formula	case	method	remark	result
elementary step Mo((CH3)3CN)2Cl2* → Mo(CH3C(CH2)(CH3)N)((CH3)3CN)Cl2* + H* on an Si-precovered (11.4 nm⁻²) Mo(110) slab	lateral cell area: 1.75 nm²	RPBE//rev-vdW-DF2	the surface itself rearranges; an adsorbed state may be short-lived; the reactant is unbound in this method, so this means little	activation barrier relative to the adsorbed reactant 1.80 eV
reaction SiH3SiH2* → SiH3* + SiH2* on Ni-terminated δ-Ni2Si(100) (axes b < a < c) precovered with 13.4 Si per nm²	lateral cell area: 1.05 nm²	r²SCAN+rVV10//rev-vdW-DF2	the same calculation in rev-vdW-DF2 missed its lab check on clean surfaces' barriers; the surface itself rearranges	activation barrier relative to the adsorbed reactant 1.56 eV; transition-state energy relative to the separately adsorbed products 2.11 eV
the reaction SiICH3* → SiCH3* + I* on Si/Ti-terminated Ti5Si3(0001)	-	RPBE//rev-vdW-DF2	the program warned about an electronic state; the saddle is mainly another motion than the bond's breaking	activation barrier relative to the adsorbed reactant 0.51 eV
the reaction Co(Me-amd)2* → Co(Me-amd)* + Me-amd* on Si-terminated CoSi2(111) precovered with 6.1 Co per nm²	1.49 nm² cell, Me-amd: N,N'-dimethylacetamidinate	rev-vdW-DF2	this method missed its lab check on clean surfaces' barriers; the barrier may be too high, as the path starts above the reactants' lowest state; DFT didn't follow the whole path	activation barrier relative to the adsorbed reactant 0.87 eV; Ea,app (from the gas-phase reactant) -3.29 eV
dissociation of adsorbed HCOOH into COOH* and H* on Ru(10-15) bearing 1.2 2,4-dimethylpentadienyl per nm²	1.69 nm² cell, dmpd: 2,4-dimethylpentadienyl	rev-vdW-DF2	this method missed its lab check on clean surfaces' barriers	activation barrier relative to the adsorbed reactant 0.38 eV; transition-state energy relative to the separately adsorbed products 0.93 eV
reaction Sc(Me-amd)Cp2* → ScCp2* + Me-amd* on Al/Sc-terminated Al3Sc(111) precovered with 2.0 (Cp) per nm²	2.03 nm² cell, Me-amd: N,N'-dimethylacetamidinate	optB88-vdW//rev-vdW-DF2	the same calculation in rev-vdW-DF2 missed its lab check on clean surfaces' barriers; the barrier may be too high, as the path starts above the reactants' lowest state; the layer rearranges into a higher form than its reference, and a lower one may exist; DFT didn't follow the whole path	activation barrier relative to the adsorbed reactant 2.64 eV; Ea,app (from the gas-phase reactant) 1.33 eV
the reaction SiH3Cl* → SiH3* + Cl* on Ru/Si-terminated CsCl-type RuSi(110) precovered with 3.1 PF3 per nm²	0.97 nm² cell	r²SCAN+rVV10//rev-vdW-DF2	the same calculation in rev-vdW-DF2 missed its lab check on clean surfaces' barriers; it may split as it lands; the barrier may be too high, as the path starts above the reactants' lowest state	activation barrier relative to the adsorbed reactant 0.83 eV
reaction Ni(CH2CHCH2)(Cp)* → Ni(CH2CCH2)(Cp)* + H* on Si-terminated NiSi2(111) precovered with 7.8 Cl per nm²	lateral cell area: 1.15 nm²	r²SCAN+rVV10//rev-vdW-DF2	the same calculation in rev-vdW-DF2 missed its lab check on clean surfaces' barriers; the surface itself rearranges; the layer rearranges into a higher form than its reference, and a lower one may exist	activation barrier relative to the adsorbed reactant 3.06 eV; Ea,app (from the gas-phase reactant) 2.33 eV